Calculations on monoclinic Ge1 K2 S2 Te1 (No. 12) with r2SCAN+rVV10 shifted to the HSE06 gap yield a calculated onset energy in excess of the band gap Eg of 0.62 eV, an optical absorption edge at 10 μm⁻¹ (direct transitions only) of 3.45 eV, an α_dir(589 nm) of 0.00 per μm and a limiting efficiency of a 0.5-micrometre-thick solar cell based on the direct absorption spectrum of 6.4 %. With r2SCAN+rVV10, we obtain for Sb-121 Mossbauer data on hexagonal Sb2 Y6 Zn1 (No. 189) an antimony isomer shift referenced to InSb of 1.79 mm/s, an eQV_zz(Sb) of 0.28 mm/s, a principal EFG component Vzz at the Sb site of -0.65 ×10²¹ V/m² and an electric field gradient asymmetry η at the antimony nucleus of 0.00. With r2SCAN, we obtain for triclinic C14H34N4O4 (No. 2) a r2SCAN Eg w/o SOC of 6.06 eV. Calculations on tetragonal Ge1 Zr3 (No. 82) with r2SCAN yield a principal EFG component Vzz at the Ge site of 3.73 ×10²¹ V/m², an electric field gradient asymmetry η at the germanium nucleus of 0.49, a magnitude of e²qQ/h at the Ge site of 17.7 MHz and a frequency of the uppermost Ge NQR line of 2.89 MHz.